Calculated properties

molybdite (MoO3), Mo–O exchange defect, charge: 0
functional: r2SCAN+rVV10
remark: ends as another defect, in which an exchanged atom lies far from the site that it was given
formation energy of a close antisite pair: 7.71 eV

BaSrTi2O6 in I4mm, tetragonal, Ba–Sr exchange defect, charge: 0
functional: DFT (r2SCAN)
formation energy of a close antisite pair: -0.14 eV

Co2Ga2Ge in P-3m1, trigonal, Ga–Ge exchange defect, charge: 0
functional: DFT (r2SCAN)
formation energy of a close antisite pair: 0.13 eV

CaAgP in P-62m, hexagonal, Ag–Ca exchange defect, charge: 0
functional: DFT (r2SCAN)
formation energy of a close antisite pair: 1.96 eV

chalcopyrite InGaP2, Ga–In exchange defect, charge: 0
functional: DFT (r2SCAN)
formation energy of a close antisite pair: 0.17 eV

Cd8Te7Se in F-43m, cubic, Cd–Te exchange defect, charge: 0
functional: r2SCAN+rVV10
remark: ends as another defect, in which an exchanged atom lies far from the site that it was given
formation energy of a close antisite pair: 4.07 eV

CaAl2C2 in P-3m1, trigonal, Al–Ca exchange defect, charge: 0
functional: DFT (r2SCAN)
formation energy of a close antisite pair: 5.55 eV

orthorhombic Al2Mo3O12, Al–Mo exchange defect, charge: 0
functional: DFT (r2SCAN)
formation energy of a close antisite pair: 4.66 eV

ZrSi2 in Pnma, orthorhombic, Si–Zr exchange defect, charge: 0
functional: DFT (r2SCAN)
formation energy of a close antisite pair: 3.80 eV

Rh2B in Pnma, orthorhombic, B–Rh exchange defect, charge: 0
functional: DFT (r2SCAN)
formation energy of a close antisite pair: 3.25 eV

Ca2Ir3Al9 in Cmcm, orthorhombic, Al–Ir exchange defect, charge: 0
functional: DFT (r2SCAN)
formation energy of a close antisite pair: 1.81 eV

ScMnAl in Imma, Al and Mn on each other's sites, charge: 0
functional: DFT (r2SCAN)
formation energy of a close antisite pair: 0.02 eV

CoSi2 in Cmce, orthorhombic, Co–Si exchange defect, charge: 0
functional: DFT (r2SCAN)
formation energy of a close antisite pair: 2.78 eV

Y3ScO6 in R-3, rhombohedral, Sc–Y exchange defect, charge: 0
functional: DFT (r2SCAN)
formation energy of a close antisite pair: 0.47 eV

beta-CoSn3, Co–Sn exchange defect, charge: 0
functional: DFT (r2SCAN)
formation energy of a close antisite pair: 2.13 eV

BiSbS3 in Pnma, orthorhombic, Bi–Sb exchange defect, charge: 0
functional: r2SCAN+rVV10
formation energy of a close antisite pair: -0.03 eV